DFT results

According to optB86b-vdW, RbKAgNbO4 [I-4] (remark: doubtful: it includes the strain energy of another functional's geometry) has an E_mix (ref. K2AgNbO4 and Rb2AgNbO4, both I-4) of 18.74 meV atom⁻¹.